formula	symmetry	case	functional	remark	γ_surf [J/m2]
CuSiAsS	R3m	(11-20) facet, 7.5 Å film	PET-OMAD-S (machine-learned potential)	-	0.59
SrAu3	R-3m	(11-20) facet, 11.7 Å film	PET-OMAD-S (machine-learned potential)	-	0.82
Ti3Cu2	I4/mmm	(110) facet, 8.7 Å film	PET-OMat-S (machine-learned potential)	-	1.68
ScZrRuIn	P4mm	(110) facet, 9.1 Å film	PET-MAD-S 1.6 (machine-learned potential)	-	1.45
YIrSi	Pnma	(010) facet, 4.2 Å film	PBEsol	-	1.75
V5Mo4	I4/mmm	(110) facet, 6.4 Å film	HSE06	doubtful: it includes the strain energy of another functional's geometry	3.09
PtPd3Ag2	P21/m	(100) facet, 7.9 Å film	HSE06	doubtful: it includes the strain energy of another functional's geometry	1.41
GaO	P41212	(001) surface, 6.7 Å film	WC	doubtful: it includes the strain energy of another functional's geometry	1.47
chalcopyrite ZnSiSb2	-	(110) facet, 12.8 Å film	PBEsol	-	0.63
Mg3N2	P63/mmc	(10-10) surface, 9.0 Å film	HSE12	doubtful: it includes the strain energy of another functional's geometry	1.40
CaPd2Au4	I4/mmm	(101) facet, 12.7 Å film	rev-vdW-DF2	doubtful: it includes the strain energy of another functional's geometry	1.31
BaIrNiSi2	I-4m2	(100) surface, 8.0 Å film	HSE06	doubtful: it includes the strain energy of another functional's geometry	1.10
Er	P63/mmc	(10-10) facet, 6.1 Å film	r2SCAN	doubtful	0.63
ordered MgS0.8Se0.2	I4/mmm	(100) facet, 3.7 Å film	PBEsol	-	0.71
ordered InAs0.5Sb0.5	Pmc21	(110) facet, 11.6 Å film	r2SCAN	-	0.44
ordered Si1.5Ge0.5C	Pmn21	(100) facet, 9.3 Å film	r2SCAN	-	1.59
Cu2HfS3	P21/m	(010) surface, 7.3 Å film	SevenNet-l3i5 (machine-learned potential)	-	0.43
In4Sn	P4/nbm	(001) facet, 13.1 Å film	r2SCAN	-	0.42
FrNa2AsS4	I-42m	(100) facet, 7.2 Å film	HSE06	-	0.21
LaFeSi2	Cmcm	(001) facet, 10.0 Å film	r2SCAN	doubtful: it includes the strain energy of another functional's geometry	1.36
HfNiSi	R-3m	(10-11) surface, 10.5 Å film	HSE06	doubtful: it includes the strain energy of another functional's geometry	2.09
CaSn2Bi2	R-3m	(10-11) surface, 11.6 Å film	HSE06	doubtful: it includes the strain energy of another functional's geometry	0.72
Fe2Co	P-6m2	(11-20) facet, 6.1 Å film	PBEsol	doubtful	3.12
Ti4Nb3	I4/mmm	(110) facet, 4.6 Å film	MACE-MPA-0 (machine-learned potential)	-	1.80